| Crystal | System | Method | Remark | Result |
|---|---|---|---|---|
| amorphous SiO2 with 4.1 OH per 100 Å² of surface | reaction O-H* + MoO2Cl2 → O-MoO2Cl* + HCl at a full inhibitor layer of hexamethyldisilazane (bound by SiMe3(NHSiMe3) + H* → SiC3H9* + SiC3H11N; 2.8 per nm²), less one molecule per cell,, 1.45 nm² periodic slab, gas held at 10 Pa | transition-state theory on r²SCAN+rVV10 | not checked against measurements; one patch of a glass that a learned potential made; the slab has a lower form; with estimated vibrations | log10 of the net rate per site in s⁻¹, ignoring competing reactions (250 °C) -2.1; log10 of the net rate per site in s⁻¹, ignoring competing reactions (400 °C) -1.7; log10 of the net rate per site in s⁻¹, ignoring competing reactions (550 °C) -1.4 |
| amorphous Al2O3 with 7.2 OH per 100 Å² of surface | reaction Mo(CO)6 → Mo(CO)5* + CO at a full inhibitor layer of benzotriazole (bound by benzotriazole + OH* → C6H4N3* + H2O; 3.6 per nm²), less one molecule per cell,, 1.11 nm² periodic slab, gas held at 10 Pa | transition-state theory on rev-vdW-DF2//r²SCAN+rVV10 | not checked against measurements; one patch of a glass that a learned potential made; the slab has a lower form; with estimated vibrations | log10 of the net rate per site in s⁻¹, ignoring competing reactions (150 °C) -13.1; log10 of the net rate per site in s⁻¹, ignoring competing reactions (250 °C) -10.7; log10 of the net rate per site in s⁻¹, ignoring competing reactions (350 °C) -9.1 |